{"formula": "YHfGa6", "sg": "No. 123", "xc": "Ziman's formula (on r²SCAN's electron-phonon coupling, with PBEsol's spin-orbit correction)", "rise of the phonon-limited resistivity with temperature at 300 K in r2SCAN, with any correction for spin-orbit coupling [% per K]": 0.351}
{"formula": "HfTa2AlC2", "sg": "No. 194", "xc": "Ziman's formula (on r²SCAN's electron-phonon coupling, with PBEsol's spin-orbit correction)", "rise of the phonon-limited resistivity with temperature at 300 K in r2SCAN, with any correction for spin-orbit coupling [% per K]": 0.460}
{"formula": "HfTiGe4", "sg": "No. 38", "xc": "Ziman's formula (on r²SCAN's electron-phonon coupling, with PBEsol's spin-orbit correction)", "rise of the phonon-limited resistivity with temperature at 300 K in r2SCAN, with any correction for spin-orbit coupling [% per K]": 0.373}
{"formula": "LuNbC2", "sg": "No. 166", "xc": "Ziman's formula (on r²SCAN's electron-phonon coupling, with PBEsol's spin-orbit correction)", "rise of the phonon-limited resistivity with temperature at 300 K in r2SCAN, with any correction for spin-orbit coupling [% per K]": 0.434}
{"formula": "WRu4Ga3", "sg": "No. 166", "xc": "Ziman's formula (on r²SCAN's electron-phonon coupling, with PBEsol's spin-orbit correction)", "rise of the phonon-limited resistivity with temperature at 300 K in r2SCAN, with any correction for spin-orbit coupling [% per K]": 0.365}
{"formula": "Y4Ir7Ge6", "sg": "Im-3m", "xc": "Ziman's formula (on r²SCAN's electron-phonon coupling, with PBEsol's spin-orbit correction)", "rise of the phonon-limited resistivity with temperature at 300 K in r2SCAN, with any correction for spin-orbit coupling [% per K]": 0.362}
{"formula": "Hf6CoSb2", "sg": "No. 189", "xc": "Ziman's formula (on r²SCAN's electron-phonon coupling, with PBEsol's spin-orbit correction)", "rise of the phonon-limited resistivity with temperature at 300 K in r2SCAN, with any correction for spin-orbit coupling [% per K]": 0.349}
{"formula": "MgNi2Sn2", "sg": "No. 164", "case": "spin-orbit: if heavy", "xc": "Ziman's formula (on r²SCAN's electron-phonon coupling, with PBEsol's spin-orbit correction)", "rise of the phonon-limited resistivity with temperature at 300 K in r2SCAN, with any correction for spin-orbit coupling [% per K]": 0.361}
{"formula": "β-WB", "sg": "Cmcm", "xc": "Ziman's formula (on r²SCAN's electron-phonon coupling, with PBEsol's spin-orbit correction)", "rise of the phonon-limited resistivity with temperature at 300 K in r2SCAN, with any correction for spin-orbit coupling [% per K]": 0.403}
{"formula": "Y3ThBi4", "sg": "Cmmm", "xc": "Ziman's formula (on r²SCAN's electron-phonon coupling, with PBEsol's spin-orbit correction)", "rise of the phonon-limited resistivity with temperature at 300 K in r2SCAN, with any correction for spin-orbit coupling [% per K]": 0.348}
{"formula": "HfNbB2", "sg": "No. 38", "xc": "Ziman's formula (on r²SCAN's electron-phonon coupling, with PBEsol's spin-orbit correction)", "rise of the phonon-limited resistivity with temperature at 300 K in r2SCAN, with any correction for spin-orbit coupling [% per K]": 0.455}
{"formula": "Hf3Tc2In", "sg": "P4/mmm", "xc": "Ziman's formula (on r²SCAN's electron-phonon coupling, with PBEsol's spin-orbit correction)", "rise of the phonon-limited resistivity with temperature at 300 K in r2SCAN, with any correction for spin-orbit coupling [% per K]": 0.361}
{"formula": "Os7B3", "sg": "No. 186", "xc": "Ziman's formula (on r²SCAN's electron-phonon coupling, with PBEsol's spin-orbit correction)", "rise of the phonon-limited resistivity with temperature at 300 K in r2SCAN, with any correction for spin-orbit coupling [% per K]": 0.360}
{"formula": "HfNbInC", "sg": "No. 186", "case": "spin-orbit: if heavy", "xc": "Ziman's formula (on r²SCAN's electron-phonon coupling, with PBEsol's spin-orbit correction)", "rise of the phonon-limited resistivity with temperature at 300 K in r2SCAN, with any correction for spin-orbit coupling [% per K]": 0.396}
{"formula": "Hf2ZrAlN", "sg": "No. 63", "xc": "Ziman's formula (on r²SCAN's electron-phonon coupling, with PBEsol's spin-orbit correction)", "rise of the phonon-limited resistivity with temperature at 300 K in r2SCAN, with any correction for spin-orbit coupling [% per K]": 0.385}
{"formula": "Th2Tl", "sg": "No. 140", "xc": "Ziman's formula (on r²SCAN's electron-phonon coupling, with PBEsol's spin-orbit correction)", "rise of the phonon-limited resistivity with temperature at 300 K in r2SCAN, with any correction for spin-orbit coupling [% per K]": 0.339}